CsRb2CdF5 [Immm]; r2SCAN; electron density of states mass 0.50 m_e; effective density of conduction states at 300 K 8.9e+18 per cm³; distance to the next conduction band 2.00 eV; hole mass 2.0 m_e; hole density of states mass 8.8 m_e; effective density of valence states at 300 K 6.5e+20 per cm³
Fr2NaAlF6 [R-3m]; r2SCAN; electron density of states mass 0.41 m_e; effective density of conduction states at 300 K 6.5e+18 per cm³; distance to the next conduction band 1.64 eV; hole mass 14 m_e; hole density of states mass 18 m_e; effective density of valence states at 300 K 1.9e+21 per cm³
Li3PaBr2Cl6 [C2/m]; r2SCAN+rVV10; electron density of states mass 26 m_e; effective density of conduction states at 300 K 3.4e+21 per cm³; distance to the next conduction band 0.24 eV; hole mass 6.5 m_e; hole density of states mass 7.4 m_e; effective density of valence states at 300 K 5.1e+20 per cm³
TlMoHCl6 [P1]; r2SCAN+U+rVV10; electron density of states mass 2.9 m_e; effective density of conduction states at 300 K 1.3e+20 per cm³; distance to the next conduction band of its spin 1.20 eV; hole mass 3.9 m_e; hole density of states mass 4.4 m_e; effective density of valence states at 300 K 2.3e+20 per cm³
Ca3VBr8 [R-3m]; r2SCAN+U+rVV10; electron density of states mass 2.2 m_e; effective density of conduction states at 300 K 8.4e+19 per cm³; distance to the next conduction band of its spin 0.10 eV; hole mass 16 m_e; hole density of states mass 8.7 m_e; effective density of valence states at 300 K 6.5e+20 per cm³
Rb2HgCdF6 [Fm-3m]; r2SCAN; electron density of states mass 0.45 m_e; effective density of conduction states at 300 K 7.5e+18 per cm³; distance to the next conduction band 4.85 eV; hole mass 1.0 m_e; hole density of states mass 6.7 m_e; effective density of valence states at 300 K 4.3e+20 per cm³
K2CaZn2Se4 [C2/m]; r2SCAN+rVV10; electron density of states mass 0.25 m_e; effective density of conduction states at 300 K 3.2e+18 per cm³; distance to the next conduction band 0.47 eV; hole mass 0.86 m_e; hole density of states mass 2.0 m_e; effective density of valence states at 300 K 7e+19 per cm³
LaMn3Ga4O12 [Im-3]; r2SCAN+U; electron density of states mass 12 m_e; effective density of conduction states at 300 K 1e+21 per cm³; distance to the next conduction band of its spin 0.00 eV; hole mass 4.0 m_e; hole density of states mass 12 m_e; effective density of valence states at 300 K 1.1e+21 per cm³